{"formula": "niobium diselenide", "case": "isolated sheet", "xc": "DFT-PBEsol", "density of states within about 0.2 eV of the Fermi level [states/eV per atom]": 0.870}
{"formula": "orthorhombic WTiO5", "sg": "Amm2, no. 38", "case": "+4.5% [001] uniaxial strain", "xc": "PET-OMat-S (machine-learned potential)", "volume [Å³/atom]": 13.8}